the gas-phase reaction TiCp2F2 → TiCp2F + F was studied in ωB97M(2)//PBE0-D3(BJ), where its bond dissociation energy at 298 K (as an enthalpy) equals 462.8 kJ mol⁻¹.
the gas-phase reaction MoCl4 → MoCl3 + Cl was studied in r2SCAN-D4//PBE0-D3(BJ), where its bond dissociation energy at 298 K (as an enthalpy) equals 355.9 kJ mol⁻¹.
Within CCSD(T)//PBE0-D3(BJ), the gas-phase reaction Al(OH)2 → Al(OH) + OH (remark: not checked against measurements) is found to have a bond dissociation energy at 298 K (as an enthalpy) of 329.1 kJ mol⁻¹.
Within r2SCAN-D4//PBE0-D3(BJ), the gas-phase reaction AlH2(NHMe) → AlH2 + NHMe (remark: not checked against measurements) is found to have a bond dissociation energy at 298 K (as an enthalpy) of 398.1 kJ mol⁻¹.
Within ωB97M-V//PBE0-D3(BJ), the gas-phase reaction AlEt3(NH2Me) → AlEt3 + MeNH2 (remark: this method missed its lab check) is found to have a bond dissociation energy at 298 K (as an enthalpy) of 113.8 kJ mol⁻¹, a ΔG_rxn at 298 K and 1 bar of 64 kJ mol⁻¹, a ΔG_rxn at 500 K and 1 bar of 30 kJ mol⁻¹ and a ΔG_rxn at 700 K and 1 bar of -3 kJ mol⁻¹.
the gas-phase reaction Mo(O)H4 → Mo(O)H3 + H was studied in ωB97M-V//PBE0-D3(BJ) (remark: not checked against measurements; a structure keeps a stray imaginary mode), where its bond dissociation energy at 298 K (as an enthalpy) equals 256.6 kJ mol⁻¹, its ΔG_rxn at 298 K and 1 bar equals 218 kJ mol⁻¹, its ΔG_rxn at 500 K and 1 bar equals 191 kJ mol⁻¹ and its ΔG_rxn at 700 K and 1 bar equals 163 kJ mol⁻¹.
the gas-phase reaction SiCpF3 → SiF3 + Cp was studied in PBE0-D3(BJ) (remark: not checked against measurements), where its bond dissociation energy at 298 K (as an enthalpy) equals 330.0 kJ mol⁻¹ and its ΔrS(298 K, 1 bar) equals 189 J/(mol K).
the gas-phase reaction Ga(iPr-fmd) → Ga + iPr-fmd (iPr-fmd: N,N'-diisopropylformamidinato) was studied in CCSD(T)//PBE0-D3(BJ) (remark: not checked against measurements), where its bond dissociation energy at 298 K (as an enthalpy) equals 354.5 kJ mol⁻¹.
the gas-phase reaction Ti(SiH3)Cl3 → TiCl3 + SiH3 was studied in r2SCAN-D4//PBE0-D3(BJ) (remark: not checked against measurements), where its bond dissociation energy at 298 K (as an enthalpy) equals 170.7 kJ mol⁻¹.
the gas-phase reaction TiCl3(dmp) → TiCl3 + dmp (dmp: 3-dimethylaminopropyl) was studied in CCSD(T)//PBE0-D3(BJ) (remark: not checked against measurements), where its bond dissociation energy at 298 K (as an enthalpy) equals 294.0 kJ mol⁻¹.
the gas-phase reaction AuMe(py) → AuMe + pyridine (py: pyridine) was studied in ωB97M-V//PBE0-D3(BJ) (remark: this method missed its lab check), where its bond dissociation energy at 298 K (as an enthalpy) equals 131.2 kJ mol⁻¹, its ΔG_rxn at 298 K and 1 bar equals 88 kJ mol⁻¹, its ΔG_rxn at 500 K and 1 bar equals 57 kJ mol⁻¹ and its ΔG_rxn at 700 K and 1 bar equals 26 kJ mol⁻¹.
the gas-phase reaction Ti(MeCp)(OtBu)3 → Ti(MeCp)(OtBu)2 + OtBu was studied in ωB97M(2)//PBE0-D3(BJ) (remark: not checked against measurements), where its bond dissociation energy at 298 K (as an enthalpy) equals 372.6 kJ mol⁻¹.
the gas-phase reaction GaMe3(AsH3) → GaMe3 + AsH3 was studied in ωB97M-V//PBE0-D3(BJ) (remark: this method missed its lab check), where its bond dissociation energy at 298 K (as an enthalpy) equals 20.2 kJ mol⁻¹, its ΔG_rxn at 298 K and 1 bar equals -20 kJ mol⁻¹, its ΔG_rxn at 500 K and 1 bar equals -48 kJ mol⁻¹ and its ΔG_rxn at 700 K and 1 bar equals -76 kJ mol⁻¹.
the gas-phase reaction Cu(C5Me5) → Cu + C5Me5 was studied in PBE0-D3(BJ) (remark: not checked against measurements), where its bond dissociation energy at 298 K (as an enthalpy) equals 163.1 kJ mol⁻¹ and its ΔrS(298 K, 1 bar) equals 160 J/(mol K).
Within r2SCAN-D4//PBE0-D3(BJ), the gas-phase reaction WI → W + I (remark: a ground state's spin is unsure) is found to have a bond dissociation energy at 298 K (as an enthalpy) of 275.3 kJ mol⁻¹.
the gas-phase reaction Ti(SiMe3)(NMe2)3 → Ti(NMe2)3 + SiMe3 was studied in CCSD(T)//PBE0-D3(BJ) (remark: not checked against measurements), where its bond dissociation energy at 298 K (as an enthalpy) equals 248.6 kJ mol⁻¹.